- Pd₂NiAu₃Sn₆(110) (C2/m), 8.1 Å thin film: DFT-HSE06 work function φ 4.41 eV
- Ca₂PdH₄(100) (I4/mmm), 8.8 Å thin film: vdW-DF-cx work function φ 3.17 eV
- TaPdZn₂(110) (P4/mmm), 6.1 Å thin film: MS-PBEl (remark: doubtful: the k-mesh, or the interpolation on it, may be too coarse) work function φ 4.34 eV
- Sc2BiSe (R-3m), (10-10) surface, 6.9 Å film: vdW-DF3-opt1 work function φ 4.16 eV
- NiB (nickel monoboride) (Pnma), (001) surface, 11.8 Å thin film: BEEF-vdW work function φ 5.01 eV
- Nb₂Rh₃Zn(110) (P4/mmm), 8.1 Å thin film: DFT-PBEsol work function φ 4.60 eV
- Sr₃Cu₂Sn₄(110) (C2/m), 8.5 Å thin film: BEEF-vdW work function φ 3.72 eV
- ZrB2, (10-11) film, about 13 Å thick, with Ta for the outermost Zr: vdW-DF3-opt1 work function φ 4.74 eV
- PdAuSn₆Sb₂(100) (C2), 5.8 Å thin film: DFT (LDA) (remark: doubtful: the cells may differ in a second way, such as a distortion that only some of them made, so their differences needn't come from the stated change) work function φ 4.20 eV
- In₆Sn(11-20) (R-3), 14.0 Å thin film: DFT-r2SCAN work function φ 3.97 eV
- Ba2CuO4 (I4/mmm), (001) surface, 12.8 Å film: WC work function φ 3.00 eV
- Mg₂SeTe(11-20) (R-3m), 6.0 Å thin film: PBEsol+D4 work function φ 4.49 eV
- TaPd₂Zn(110) (P4/mmm), 6.0 Å thin film: DFT-HSE06 work function φ 4.28 eV
- In₂GaTe₂Se(100) (I4mm), 8.4 Å thin film: DFT-HSE06 work function φ 4.55 eV
- TiCu₈(110) (I4/mmm), 10.9 Å thin film: DFT (LDA) work function φ 4.80 eV
- La2Pt3NiIn2 (P3m1), (11-20) surface, 9.1 Å film: DFT-HSE06 work function φ 3.51 eV
- Ir₂PdSn₄(10-11) (R-3m), 7.2 Å thin film: vdW-DF work function φ 4.24 eV
- LiAuP2 (C2/m), (010) surface, 8.0 Å film: DFT-HSE06 (remark: doubtful) work function φ 4.97 eV
- ZrTaSnSe6 (Cm), sheet, 2 layers: DFT-r2SCAN (remark: doubtful) work function φ 5.38 eV
- La₂Sc₂Sb₂P(100) (I4/mmm), 4.8 Å thin film: r²SCAN+SOC work function φ 2.91 eV
- Hf₄SnSe₉Te (Cm), atomically thin sheet, 2 layers thick: rVV10 work function φ 5.55 eV
- beta-molybdenum monoboride(100) (Cmcm), 4.7 Å thin film: DFT-HSE06 work function φ 4.21 eV
- AgSnSb (F-43m), (110) surface, 9.5 Å film: DFT (LDA) work function φ 4.72 eV
- MnFe₂Pt(100) (I4/mmm), 3.6 Å thin film: PBEsol+SOC (remark: not the ground state) work function φ 4.29 eV